Relaxed structures from a DFT study of these cases:
- tricarbonyl(trimethylenemethane)ruthenium adsorbed on a full inhibitor layer of diethyl sulfide (bound by Et2S → C2H5S* + C2H5*; 2.2 per nm²) on bare TiN(100)
- the reaction [C2H5S]* + Ru(tmm)(CO)3 → [C2H5S]Ru(tmm)(CO)2* + CO (Ru(tmm)(CO)3 = tricarbonyl(trimethylenemethane)ruthenium) at a full inhibitor layer of diethyl sulfide (bound by Et2S → C2H5S* + C2H5*; 2.2 per nm²) on bare TiN(100)
- the reaction Ru(tmm)(CO)3 → Ru(tmm)(CO)2* + CO* (Ru(tmm)(CO)3 = tricarbonyl(trimethylenemethane)ruthenium) at a full inhibitor layer of diethyl sulfide (bound by Et2S → C2H5S* + C2H5*; 2.2 per nm²) on bare TiN(100)
- tricarbonyl(trimethylenemethane)ruthenium adsorbed on a full inhibitor layer of diethyl sulfide (bound by Et2S → C2H5S* + C2H5*; 2.2 per nm²), less one molecule per cell, on bare TiN(100)
- the reaction Ru(tmm)(CO)3 → Ru(tmm)(CO)2* + CO* (Ru(tmm)(CO)3 = tricarbonyl(trimethylenemethane)ruthenium) at a full inhibitor layer of diethyl sulfide (bound by Et2S → C2H5S* + C2H5*; 2.2 per nm²), less one molecule per cell, on bare TiN(100)
- the reaction [C2H5S]* + Ru(tmm)(CO)3 → [C2H5S]Ru(tmm)(CO)2* + CO (Ru(tmm)(CO)3 = tricarbonyl(trimethylenemethane)ruthenium) at a full inhibitor layer of diethyl sulfide (bound by Et2S → C2H5S* + C2H5*; 2.2 per nm²), less one molecule per cell, on bare TiN(100)

They can include metastable forms and reference structures, such as a clean host or a free molecule. Learned potentials proposed many of the starting structures, and made any amorphous part.

A slab (C19H36N80O3RuS3Ti80), relaxed in r2SCAN+rVV10 with the first 80 atoms held:
222
Lattice="13.3585 0 0 0 13.3585 0 0 0 27.5" pbc="T T F"
N 0 0 6
N 6.679 0 6
Ti 4.676 0.668 6
Ti 11.355 0.668 6
N 2.672 1.336 6
N 9.351 1.336 6
Ti 0.668 2.004 6
Ti 7.347 2.004 6
N 5.343 2.672 6
N 12.023 2.672 6
Ti 3.34 3.34 6
Ti 10.019 3.34 6
N 1.336 4.008 6
N 8.015 4.008 6
Ti 6.011 4.676 6
Ti 12.691 4.676 6
N 4.008 5.343 6
N 10.687 5.343 6
Ti 2.004 6.011 6
Ti 8.683 6.011 6
N 0 6.679 6
N 6.679 6.679 6
Ti 4.676 7.347 6
Ti 11.355 7.347 6
N 2.672 8.015 6
N 9.351 8.015 6
Ti 0.668 8.683 6
Ti 7.347 8.683 6
N 5.343 9.351 6
N 12.023 9.351 6
Ti 3.34 10.019 6
Ti 10.019 10.019 6
N 1.336 10.687 6
N 8.015 10.687 6
Ti 6.011 11.355 6
Ti 12.691 11.355 6
N 4.008 12.023 6
N 10.687 12.023 6
Ti 2.004 12.691 6
Ti 8.683 12.691 6
Ti 0 0 8.112
Ti 6.679 0 8.112
N 4.676 0.668 8.112
N 11.355 0.668 8.112
Ti 2.672 1.336 8.112
Ti 9.351 1.336 8.112
N 0.668 2.004 8.112
N 7.347 2.004 8.112
Ti 5.343 2.672 8.112
Ti 12.023 2.672 8.112
N 3.34 3.34 8.112
N 10.019 3.34 8.112
Ti 1.336 4.008 8.112
Ti 8.015 4.008 8.112
N 6.011 4.676 8.112
N 12.691 4.676 8.112
Ti 4.008 5.343 8.112
Ti 10.687 5.343 8.112
N 2.004 6.011 8.112
N 8.683 6.011 8.112
Ti 0 6.679 8.112
Ti 6.679 6.679 8.112
N 4.676 7.347 8.112
N 11.355 7.347 8.112
Ti 2.672 8.015 8.112
Ti 9.351 8.015 8.112
N 0.668 8.683 8.112
N 7.347 8.683 8.112
Ti 5.343 9.351 8.112
Ti 12.023 9.351 8.112
N 3.34 10.019 8.112
N 10.019 10.019 8.112
Ti 1.336 10.687 8.112
Ti 8.015 10.687 8.112
N 6.011 11.355 8.112
N 12.691 11.355 8.112
Ti 4.008 12.023 8.112
Ti 10.687 12.023 8.112
N 2.004 12.691 8.112
N 8.683 12.691 8.112
N 6.679 0.007 10.237
Ti 4.719 0.67 10.223
Ti 11.365 0.673 10.211
N 2.679 1.33 10.228
N 9.345 1.341 10.247
Ti 0.65 1.992 10.189
Ti 7.329 2.011 10.241
Ti 3.36 3.345 10.192
N 1.33 4.019 10.23
N 8.018 4.005 10.224
Ti 6.032 4.681 10.249
Ti 12.641 4.67 10.223
Ti 2.029 6.053 10.226
N 0.001 6.675 10.248
Ti 4.649 7.345 10.245
Ti 11.353 7.344 10.246
Ti 0.671 8.686 10.244
Ti 7.337 8.686 10.227
N 5.344 9.353 10.243
Ti 3.341 9.969 10.247
Ti 10.037 10.001 10.228
N 1.343 10.683 10.246
Ti 12.697 11.348 10.215
Ti 6.014 11.373 10.239
N 4 12.017 10.25
N 10.678 12.024 10.239
Ti 1.988 12.685 10.223
Ti 8.638 12.695 10.226
N 5.344 2.683 10.263
N 12.015 2.666 10.263
Ti 10.015 3.361 10.263
N 4.014 5.34 10.269
N 10.689 5.344 10.254
Ti 8.717 5.989 10.265
N 6.684 6.682 10.269
N 2.666 8.014 10.252
N 9.346 8.011 10.26
N 12.03 9.349 10.261
N 8.016 10.683 10.255
N 13.355 13.355 10.252
Ti 2.668 1.32 12.204
Ti 9.333 1.311 12.244
N 0.718 2.027 12.226
N 3.27 3.306 12.211
Ti 1.334 4.007 12.192
Ti 4.007 12.033 12.241
Ti 10.706 12.021 12.219
N 11.299 0.637 12.27
N 7.331 2.006 12.322
Ti 8.031 4.025 12.341
N 12.712 4.649 12.323
N 6.036 4.702 12.3
N 1.993 5.978 12.339
Ti 6.668 6.678 12.293
Ti 13.346 6.688 12.255
Ti 9.395 7.985 12.279
N 0.667 8.681 12.332
Ti 5.307 9.343 12.28
N 10.023 10.022 12.319
Ti 1.35 10.691 12.26
Ti 8.027 10.74 12.276
N 6.008 11.378 12.336
N 12.701 11.392 12.3
Ti 13.355 0.028 12.354
N 4.659 0.672 12.37
Ti 12.032 2.617 12.355
Ti 5.313 2.709 12.368
N 10.047 3.308 12.386
Ti 4.031 5.3 12.372
N 8.706 6.03 12.383
N 4.66 7.335 12.376
N 11.366 7.352 12.365
N 7.345 8.688 12.372
N 3.329 10.015 12.402
N 2.005 12.695 12.381
N 8.684 12.687 12.369
Ti 6.655 0.028 12.518
Ti 10.715 5.305 12.538
Ti 12.028 9.396 12.457
Ti 2.678 7.982 12.586
S 12.972 1.335 14.542
C 8.052 4.022 14.523
Ru 7.115 8.774 14.525
H 9.308 10.776 14.482
H 8.632 1.479 14.609
H 2.285 3.362 14.59
S 4.635 3.921 14.554
C 6.773 0.324 14.654
C 11.079 5.266 14.663
H 13.242 5.521 14.69
C 2.405 7.607 14.71
H 10.034 8.378 14.658
C 5.576 9.914 14.727
H 1.131 10.034 14.655
H 0.306 11.627 14.697
H 3.49 1.137 14.783
H 2.626 6.537 14.809
H 1.312 7.686 14.812
H 10.912 0.162 14.892
H 6.08 1.15 14.855
H 12.33 7.039 14.916
S 12.095 9.813 14.853
H 11.104 4.207 14.95
C 12.343 5.966 15.142
C 6.393 7.096 15.075
C 8.433 10.532 15.078
C 0.341 10.627 15.146
C 8.145 0.679 15.199
H 10.2 5.696 15.153
O 4.935 10.734 15.234
H 6.36 12.812 15.177
H 8.828 13.188 15.196
C 3.123 3.221 15.288
C 9.147 8.213 15.266
H 7.879 11.369 15.483
C 11.705 0.515 15.56
C 3.248 1.754 15.658
O 8.137 4.033 15.654
O 6.091 6.259 15.803
H 9.148 7.278 15.811
H 2.933 9.427 15.811
H 4.137 8.157 15.902
C 3.064 8.346 15.866
C 8.546 9.355 15.892
H 12.165 12.989 16.005
H 2.314 1.387 16.086
H 8.124 1.078 16.22
H 10.633 2.289 16.19
H 2.896 3.826 16.168
H 12.502 5.893 16.225
H 4.059 1.6 16.373
C 11.147 1.433 16.632
C 0.652 10.739 16.629
C 7.418 9.073 16.708
H 2.658 8.02 16.831
H 1.599 11.264 16.781
H 0.728 9.752 17.085
H 6.836 9.896 17.105
H 13.222 11.29 17.144
H 10.434 0.897 17.263
H 11.948 1.816 17.267
H 7.385 8.148 17.268

A slab (C12H30N80S3Ti80), relaxed in r2SCAN+rVV10 with the first 80 atoms held:
205
Lattice="13.3585 0 0 0 13.3585 0 0 0 25" pbc="T T F"
N 0 0 6
N 6.679 0 6
Ti 4.676 0.668 6
Ti 11.355 0.668 6
N 2.672 1.336 6
N 9.351 1.336 6
Ti 0.668 2.004 6
Ti 7.347 2.004 6
N 5.343 2.672 6
N 12.023 2.672 6
Ti 3.34 3.34 6
Ti 10.019 3.34 6
N 1.336 4.008 6
N 8.015 4.008 6
Ti 6.011 4.676 6
Ti 12.691 4.676 6
N 4.008 5.343 6
N 10.687 5.343 6
Ti 2.004 6.011 6
Ti 8.683 6.011 6
N 0 6.679 6
N 6.679 6.679 6
Ti 4.676 7.347 6
Ti 11.355 7.347 6
N 2.672 8.015 6
N 9.351 8.015 6
Ti 0.668 8.683 6
Ti 7.347 8.683 6
N 5.343 9.351 6
N 12.023 9.351 6
Ti 3.34 10.019 6
Ti 10.019 10.019 6
N 1.336 10.687 6
N 8.015 10.687 6
Ti 6.011 11.355 6
Ti 12.691 11.355 6
N 4.008 12.023 6
N 10.687 12.023 6
Ti 2.004 12.691 6
Ti 8.683 12.691 6
Ti 0 0 8.112
Ti 6.679 0 8.112
N 4.676 0.668 8.112
N 11.355 0.668 8.112
Ti 2.672 1.336 8.112
Ti 9.351 1.336 8.112
N 0.668 2.004 8.112
N 7.347 2.004 8.112
Ti 5.343 2.672 8.112
Ti 12.023 2.672 8.112
N 3.34 3.34 8.112
N 10.019 3.34 8.112
Ti 1.336 4.008 8.112
Ti 8.015 4.008 8.112
N 6.011 4.676 8.112
N 12.691 4.676 8.112
Ti 4.008 5.343 8.112
Ti 10.687 5.343 8.112
N 2.004 6.011 8.112
N 8.683 6.011 8.112
Ti 0 6.679 8.112
Ti 6.679 6.679 8.112
N 4.676 7.347 8.112
N 11.355 7.347 8.112
Ti 2.672 8.015 8.112
Ti 9.351 8.015 8.112
N 0.668 8.683 8.112
N 7.347 8.683 8.112
Ti 5.343 9.351 8.112
Ti 12.023 9.351 8.112
N 3.34 10.019 8.112
N 10.019 10.019 8.112
Ti 1.336 10.687 8.112
Ti 8.015 10.687 8.112
N 6.011 11.355 8.112
N 12.691 11.355 8.112
Ti 4.008 12.023 8.112
Ti 10.687 12.023 8.112
N 2.004 12.691 8.112
N 8.683 12.691 8.112
N 6.676 0.002 10.242
Ti 4.716 0.676 10.227
Ti 11.364 0.666 10.22
N 2.676 1.333 10.235
N 9.345 1.339 10.248
Ti 0.642 1.997 10.198
Ti 7.318 1.981 10.227
Ti 3.359 3.344 10.202
Ti 10.046 3.349 10.236
N 1.331 4.02 10.239
N 8.021 4 10.246
Ti 6.002 4.677 10.215
Ti 12.643 4.676 10.231
N 10.692 5.344 10.248
Ti 2.03 6.047 10.233
Ti 8.734 6.001 10.219
N 6.687 6.679 10.245
Ti 4.643 7.34 10.225
Ti 11.36 7.342 10.24
N 2.665 8.015 10.248
N 9.352 8.015 10.245
Ti 0.664 8.685 10.247
Ti 7.338 8.688 10.227
N 5.341 9.354 10.245
Ti 3.328 9.974 10.232
Ti 10.046 10.001 10.221
N 1.337 10.684 10.248
N 8.016 10.684 10.243
Ti 12.695 11.347 10.225
Ti 6.01 11.388 10.228
N 3.997 12.02 10.246
N 10.676 12.021 10.244
Ti 1.985 12.688 10.229
Ti 8.639 12.696 10.226
N 5.343 2.68 10.266
N 12.02 2.665 10.268
N 4.009 5.341 10.265
N 0.005 6.674 10.254
N 12.03 9.349 10.263
N 13.353 13.355 10.261
Ti 2.668 1.326 12.215
Ti 9.33 1.319 12.241
N 0.718 2.03 12.235
N 3.281 3.313 12.242
Ti 1.342 4.014 12.208
Ti 8.032 4.011 12.23
Ti 6.693 6.69 12.224
Ti 9.356 8.013 12.238
Ti 5.336 9.341 12.246
Ti 8.002 10.689 12.234
Ti 4.005 12.027 12.233
Ti 10.685 12.007 12.231
N 11.291 0.635 12.28
N 6.074 4.704 12.267
N 12.702 4.655 12.343
Ti 13.353 6.682 12.267
N 11.36 7.356 12.334
N 0.675 8.678 12.349
N 3.339 10.029 12.349
N 9.999 10.016 12.347
Ti 1.332 10.696 12.259
N 12.689 11.383 12.322
Ti 13.346 0.03 12.365
N 4.66 0.675 12.371
N 7.34 2.023 12.364
Ti 12.038 2.627 12.366
Ti 5.322 2.716 12.366
N 10.022 3.322 12.398
Ti 4.037 5.316 12.367
N 2.004 5.995 12.39
N 8.689 6.01 12.371
N 4.694 7.335 12.354
N 7.347 8.683 12.386
N 5.997 11.348 12.366
N 2.003 12.694 12.389
N 8.675 12.68 12.353
Ti 6.658 0.013 12.524
Ti 10.696 5.317 12.532
Ti 2.679 7.993 12.527
Ti 12.012 9.373 12.486
S 12.975 1.366 14.544
S 4.746 4.089 14.558
H 1.079 10.045 14.57
C 6.73 0.117 14.669
H 2.383 3.621 14.701
C 10.925 5.527 14.659
H 12.82 6.624 14.665
C 2.897 8.001 14.671
H 8.584 1.264 14.817
H 3.512 1.36 14.83
H 4.9 8.865 14.781
H 0.164 11.564 14.825
H 10.931 0.173 14.943
H 6.038 0.926 14.931
H 3.2 6.977 14.924
S 12.078 9.64 14.871
H 12.971 4.88 15.009
H 10.283 6.368 14.952
H 10.499 4.632 15.13
H 1.907 8.145 15.124
H 3.6 10.027 15.081
H 6.305 12.552 15.083
C 12.341 5.759 15.162
C 3.904 8.988 15.245
C 0.286 10.531 15.167
H 8.769 12.897 15.164
C 8.094 0.39 15.282
C 3.239 3.445 15.366
C 11.697 0.605 15.595
C 3.328 1.974 15.721
H 10.59 2.415 16.017
H 12.166 13.137 16.135
H 2.398 1.631 16.18
H 12.385 6.018 16.227
H 3.072 4.054 16.256
H 4.074 8.865 16.322
H 8.049 0.624 16.353
H 4.159 1.784 16.403
C 11.088 1.608 16.559
C 0.7 10.502 16.628
H 1.62 11.075 16.773
H 0.873 9.48 16.964
H 10.352 1.125 17.204
H 11.858 2.057 17.189
H 13.278 10.936 17.254

A slab (C12H30N80S3Ti80), relaxed in r2SCAN+rVV10 with the first 80 atoms held:
205
Lattice="13.3585 0 0 0 13.3585 0 0 0 25" pbc="T T F"
N 0 0 6
N 6.679 0 6
Ti 4.676 0.668 6
Ti 11.355 0.668 6
N 2.672 1.336 6
N 9.351 1.336 6
Ti 0.668 2.004 6
Ti 7.347 2.004 6
N 5.343 2.672 6
N 12.023 2.672 6
Ti 3.34 3.34 6
Ti 10.019 3.34 6
N 1.336 4.008 6
N 8.015 4.008 6
Ti 6.011 4.676 6
Ti 12.691 4.676 6
N 4.008 5.343 6
N 10.687 5.343 6
Ti 2.004 6.011 6
Ti 8.683 6.011 6
N 0 6.679 6
N 6.679 6.679 6
Ti 4.676 7.347 6
Ti 11.355 7.347 6
N 2.672 8.015 6
N 9.351 8.015 6
Ti 0.668 8.683 6
Ti 7.347 8.683 6
N 5.343 9.351 6
N 12.023 9.351 6
Ti 3.34 10.019 6
Ti 10.019 10.019 6
N 1.336 10.687 6
N 8.015 10.687 6
Ti 6.011 11.355 6
Ti 12.691 11.355 6
N 4.008 12.023 6
N 10.687 12.023 6
Ti 2.004 12.691 6
Ti 8.683 12.691 6
Ti 0 0 8.112
Ti 6.679 0 8.112
N 4.676 0.668 8.112
N 11.355 0.668 8.112
Ti 2.672 1.336 8.112
Ti 9.351 1.336 8.112
N 0.668 2.004 8.112
N 7.347 2.004 8.112
Ti 5.343 2.672 8.112
Ti 12.023 2.672 8.112
N 3.34 3.34 8.112
N 10.019 3.34 8.112
Ti 1.336 4.008 8.112
Ti 8.015 4.008 8.112
N 6.011 4.676 8.112
N 12.691 4.676 8.112
Ti 4.008 5.343 8.112
Ti 10.687 5.343 8.112
N 2.004 6.011 8.112
N 8.683 6.011 8.112
Ti 0 6.679 8.112
Ti 6.679 6.679 8.112
N 4.676 7.347 8.112
N 11.355 7.347 8.112
Ti 2.672 8.015 8.112
Ti 9.351 8.015 8.112
N 0.668 8.683 8.112
N 7.347 8.683 8.112
Ti 5.343 9.351 8.112
Ti 12.023 9.351 8.112
N 3.34 10.019 8.112
N 10.019 10.019 8.112
Ti 1.336 10.687 8.112
Ti 8.015 10.687 8.112
N 6.011 11.355 8.112
N 12.691 11.355 8.112
Ti 4.008 12.023 8.112
Ti 10.687 12.023 8.112
N 2.004 12.691 8.112
N 8.683 12.691 8.112
N 6.673 0.006 10.241
Ti 4.715 0.679 10.229
Ti 11.369 0.677 10.21
N 2.677 1.333 10.236
N 9.344 1.343 10.243
Ti 0.647 1.992 10.203
Ti 7.314 1.988 10.231
Ti 3.359 3.344 10.207
Ti 10.045 3.355 10.228
N 1.335 4.017 10.241
N 8.023 4.008 10.246
Ti 6.008 4.68 10.219
Ti 12.654 4.667 10.226
N 10.693 5.337 10.241
Ti 2.042 6.042 10.227
Ti 8.739 6.019 10.228
N 6.691 6.683 10.249
Ti 4.645 7.344 10.228
Ti 11.342 7.332 10.235
Ti 0.675 8.682 10.241
Ti 7.358 8.685 10.245
N 5.347 9.354 10.249
Ti 3.327 9.976 10.234
Ti 10.026 10 10.205
N 8.01 10.69 10.235
Ti 6.005 11.388 10.224
Ti 12.691 11.353 10.245
N 3.995 12.021 10.244
N 10.674 12.026 10.236
Ti 1.984 12.687 10.228
Ti 8.636 12.703 10.217
N 5.343 2.683 10.269
N 12.024 2.666 10.266
N 4.016 5.34 10.266
N 0.006 6.672 10.252
N 2.668 8.016 10.251
N 9.356 8.019 10.269
N 12.025 9.345 10.276
N 1.333 10.684 10.254
N 13.353 13.353 10.263
Ti 2.669 1.326 12.217
Ti 9.323 1.328 12.229
N 0.718 2.028 12.249
N 3.285 3.313 12.248
Ti 1.345 4.01 12.212
Ti 8.035 4.018 12.243
Ti 0.011 6.675 12.241
Ti 6.709 6.7 12.232
N 9.982 10.085 12.238
Ti 7.997 10.7 12.223
Ti 4.001 12.027 12.23
Ti 10.684 12.026 12.213
N 11.29 0.642 12.264
N 10.024 3.309 12.349
N 6.081 4.711 12.268
N 4.696 7.334 12.349
N 11.388 7.288 12.287
Ti 5.344 9.344 12.254
N 3.335 10.035 12.34
Ti 1.313 10.688 12.258
N 8.676 12.695 12.346
Ti 13.349 0.017 12.374
N 4.661 0.679 12.376
N 7.34 2.024 12.37
Ti 12.043 2.62 12.361
Ti 5.327 2.714 12.372
N 12.711 4.659 12.374
Ti 4.043 5.322 12.368
N 2.013 5.999 12.393
N 8.699 6.024 12.355
Ti 9.391 8.033 12.375
N 0.658 8.677 12.381
N 7.354 8.695 12.409
Ti 11.989 9.356 12.376
N 5.99 11.352 12.359
N 12.669 11.357 12.426
N 2 12.691 12.39
Ti 6.654 0.017 12.522
Ti 10.704 5.311 12.527
Ti 2.684 8.007 12.529
S 12.93 1.34 14.551
S 4.773 4.101 14.556
S 10.752 8.664 14.563
H 2.42 3.598 14.74
H 8.66 3.932 14.661
C 10.526 5.087 14.653
C 2.963 8.145 14.664
H 5.12 8.473 14.679
H 9.901 10.921 14.669
C 6.785 13.273 14.669
H 3.581 1.357 14.827
H 10.863 0.154 14.872
H 8.692 0.96 14.874
H 11.215 4.274 14.917
H 4.157 9.958 14.89
H 7.135 12.258 14.903
H 2.994 7.107 15.02
H 8.464 5.653 15.053
H 10.916 6 15.116
H 2.061 8.599 15.096
C 4.206 8.891 15.135
H 5.768 13.347 15.075
H 7.282 1.958 15.225
C 9.129 4.794 15.175
C 7.687 0.948 15.327
H 7.957 9.462 15.297
C 3.291 3.433 15.387
C 10.023 10.106 15.399
C 11.626 0.555 15.553
C 3.414 1.96 15.729
H 10.505 2.345 16.024
C 8.689 9.776 16.047
H 10.746 10.449 16.142
H 12.08 13.063 16.067
H 2.507 1.598 16.217
H 9.104 4.519 16.238
H 4.377 8.829 16.217
H 3.133 4.03 16.287
H 7.849 0.766 16.396
H 4.271 1.78 16.382
C 11.007 1.527 16.543
H 8.285 10.645 16.574
H 8.797 8.956 16.759
H 10.27 1.022 17.171
H 11.773 1.959 17.188

A slab (C19H36N80O3RuS3Ti80), relaxed in r2SCAN+rVV10 with the first 80 atoms held:
222
Lattice="13.3585 0 0 0 13.3585 0 0 0 27.5" pbc="T T F"
N 0 0 6
N 6.679 0 6
Ti 4.676 0.668 6
Ti 11.355 0.668 6
N 2.672 1.336 6
N 9.351 1.336 6
Ti 0.668 2.004 6
Ti 7.347 2.004 6
N 5.343 2.672 6
N 12.023 2.672 6
Ti 3.34 3.34 6
Ti 10.019 3.34 6
N 1.336 4.008 6
N 8.015 4.008 6
Ti 6.011 4.676 6
Ti 12.691 4.676 6
N 4.008 5.343 6
N 10.687 5.343 6
Ti 2.004 6.011 6
Ti 8.683 6.011 6
N 0 6.679 6
N 6.679 6.679 6
Ti 4.676 7.347 6
Ti 11.355 7.347 6
N 2.672 8.015 6
N 9.351 8.015 6
Ti 0.668 8.683 6
Ti 7.347 8.683 6
N 5.343 9.351 6
N 12.023 9.351 6
Ti 3.34 10.019 6
Ti 10.019 10.019 6
N 1.336 10.687 6
N 8.015 10.687 6
Ti 6.011 11.355 6
Ti 12.691 11.355 6
N 4.008 12.023 6
N 10.687 12.023 6
Ti 2.004 12.691 6
Ti 8.683 12.691 6
Ti 0 0 8.112
Ti 6.679 0 8.112
N 4.676 0.668 8.112
N 11.355 0.668 8.112
Ti 2.672 1.336 8.112
Ti 9.351 1.336 8.112
N 0.668 2.004 8.112
N 7.347 2.004 8.112
Ti 5.343 2.672 8.112
Ti 12.023 2.672 8.112
N 3.34 3.34 8.112
N 10.019 3.34 8.112
Ti 1.336 4.008 8.112
Ti 8.015 4.008 8.112
N 6.011 4.676 8.112
N 12.691 4.676 8.112
Ti 4.008 5.343 8.112
Ti 10.687 5.343 8.112
N 2.004 6.011 8.112
N 8.683 6.011 8.112
Ti 0 6.679 8.112
Ti 6.679 6.679 8.112
N 4.676 7.347 8.112
N 11.355 7.347 8.112
Ti 2.672 8.015 8.112
Ti 9.351 8.015 8.112
N 0.668 8.683 8.112
N 7.347 8.683 8.112
Ti 5.343 9.351 8.112
Ti 12.023 9.351 8.112
N 3.34 10.019 8.112
N 10.019 10.019 8.112
Ti 1.336 10.687 8.112
Ti 8.015 10.687 8.112
N 6.011 11.355 8.112
N 12.691 11.355 8.112
Ti 4.008 12.023 8.112
Ti 10.687 12.023 8.112
N 2.004 12.691 8.112
N 8.683 12.691 8.112
N 6.673 0.005 10.241
Ti 4.717 0.678 10.224
Ti 11.366 0.667 10.208
N 2.675 1.331 10.235
N 9.345 1.341 10.242
Ti 0.643 1.997 10.203
Ti 7.318 1.988 10.226
Ti 3.36 3.348 10.201
Ti 10.05 3.356 10.229
N 1.334 4.017 10.24
N 8.025 4.004 10.242
Ti 6.011 4.675 10.209
Ti 12.657 4.68 10.232
N 10.695 5.342 10.245
Ti 2.025 6.045 10.235
Ti 8.739 6.007 10.217
N 6.69 6.682 10.24
Ti 4.646 7.341 10.217
Ti 11.369 7.33 10.249
N 9.357 8.016 10.248
Ti 7.345 8.693 10.234
N 5.34 9.357 10.245
Ti 3.318 9.985 10.242
Ti 10.035 10.006 10.214
N 8.012 10.688 10.239
Ti 6.007 11.387 10.226
N 3.995 12.022 10.246
N 10.676 12.023 10.239
Ti 1.978 12.676 10.235
Ti 8.633 12.698 10.221
N 5.345 2.681 10.261
N 12.023 2.667 10.265
N 4.013 5.34 10.264
N 0.01 6.677 10.257
N 2.669 8.016 10.258
Ti 0.669 8.687 10.273
N 12.027 9.345 10.271
N 1.333 10.681 10.263
Ti 12.704 11.346 10.254
N 13.353 13.354 10.265
Ti 2.672 1.332 12.209
Ti 9.327 1.328 12.224
N 3.289 3.312 12.245
Ti 1.343 4.008 12.214
Ti 8.039 4.021 12.237
Ti 6.697 6.695 12.214
Ti 7.999 10.695 12.233
Ti 4.001 12.03 12.233
Ti 10.678 12.026 12.217
N 11.288 0.64 12.256
N 0.717 2.029 12.253
N 6.081 4.71 12.259
N 8.69 6.02 12.334
Ti 0.014 6.673 12.309
N 4.712 7.326 12.311
N 11.361 7.322 12.33
Ti 9.36 8.012 12.263
Ti 5.35 9.349 12.254
N 3.345 10.032 12.338
N 9.985 10.039 12.299
Ti 1.318 10.692 12.336
Ti 13.348 0.026 12.363
N 4.655 0.689 12.351
N 7.347 2.026 12.367
Ti 12.039 2.627 12.362
Ti 5.343 2.714 12.36
N 10.025 3.314 12.357
N 12.7 4.651 12.362
Ti 4.04 5.297 12.36
N 2.031 5.994 12.363
N 0.672 8.673 12.392
N 7.351 8.688 12.394
Ti 11.972 9.377 12.384
N 5.994 11.356 12.364
N 12.663 11.369 12.402
N 2.003 12.705 12.381
N 8.67 12.696 12.373
Ti 6.653 0.022 12.527
Ti 10.696 5.324 12.529
Ti 2.713 7.999 12.513
H 5.311 8.726 14.498
S 12.848 1.371 14.559
S 4.822 4.016 14.554
O 0.181 6.453 14.578
C 3.236 8.013 14.621
O 1.286 10.675 14.627
C 6.46 0.054 14.67
H 3.092 2.351 14.724
H 8.608 3.984 14.659
H 1.879 4.576 14.73
C 10.444 5.201 14.658
H 9.644 10.914 14.66
S 11.134 9.058 14.847
H 11.029 13.182 14.775
H 3.5 6.975 14.862
H 4.115 9.992 14.903
H 5.394 13.261 14.885
H 6.688 1.077 14.998
H 9.945 2.068 14.995
H 11.169 4.44 14.976
H 8.358 5.7 15.016
C 4.368 8.937 15.046
H 10.773 6.155 15.087
H 7.106 11.379 15.093
C 9.049 4.866 15.164
H 2.348 8.245 15.214
C 0.056 7.331 15.338
H 8.363 12.596 15.32
C 11.46 0.584 15.438
C 3.415 3.182 15.364
C 0.67 9.991 15.352
C 7.293 12.406 15.438
C 10.144 10.433 15.508
C 2.248 4.104 15.649
O 2.675 13.219 15.809
C 10.389 1.57 15.865
H 8.379 9.282 15.996
H 10.815 11.16 15.964
H 1.417 3.56 16.105
H 4.661 8.82 16.097
H 9.016 4.61 16.23
H 11.885 0.059 16.297
H 3.798 2.731 16.282
H 2.543 4.926 16.306
H 9.589 1.068 16.416
Ru 13.038 8.811 16.374
C 1.737 13.145 16.433
H 10.806 2.356 16.496
C 9.119 9.91 16.5
H 7.081 12.409 16.516
H 8.597 10.731 16.993
H 9.6 9.3 17.263
C 12.016 7.736 18.095
H 10.944 7.881 18.116
C 12.428 10.125 18.11
H 12.363 6.72 18.234
C 0.911 8.578 18.197
H 11.368 10.341 18.16
H 1.304 7.576 18.32
H 13.094 10.963 18.278
H 1.614 9.387 18.354
C 12.879 8.813 18.456
